Calculated properties

Q: What does HSE06 on r2SCAN geometries give for an O atom (bonded to 1 In, 2 Ga and 1 Zn; 3.50 Å from the defect) at interstitial H (charge +1; as a hydroxyl; nearest metals Ga at 2.5 Å, In at 2.7 Å, In at 2.9 Å, Zn at 3.1 Å and Ga at 3.1 Å) in amorphous InGaZnO_x (In/Ga/Zn molar ratio 2/3/1) (remark: such values missed their lab check; a learned potential made the glass)?
A: The ¹⁷O QCC (C_Q) is -3.24 MHz.

Q: What does HSE06 on r2SCAN geometries give for an O atom (bonded to 3 In and 1 Ga; to 4 In without the defect; 2.27 Å from the defect) at an O vacancy holding two H (charge 0; as two H on metals; the missing O was bonded to 2 Ga and 1 Zn; nearest metals Ga at 1.6 Å, Ga at 2.1 Å, Zn at 2.1 Å, Ga at 3.2 Å and In at 3.5 Å) in amorphous InGaZnO_x (In/Ga/Zn molar ratio 10/1/1) (remark: such values missed their lab check; a learned potential made the glass; includes a lasting rearrangement of the glass)?
A: The ¹⁷O QCC (C_Q) is -2.79 MHz.